DFT results

We ran HSE06 on r2SCAN geometries on an In atom (bonded to 6 O; 3.99 Å from the defect) at an O vacancy holding two H (charge 0; as two H on metals; the missing O was bonded to 3 In and 1 Zn; nearest metals In at 1.8 Å, Zn at 2.0 Å, In at 2.2 Å, In at 2.6 Å and Ga at 3.5 Å) in amorphous InGaZnO4 (a-InGaZnO4) (remark: such values missed their lab check, which had only other elements; a learned potential made the glass; includes a lasting rearrangement of the glass) and found that its quadrupole coupling constant C_Q of ¹¹⁵In is -305 MHz.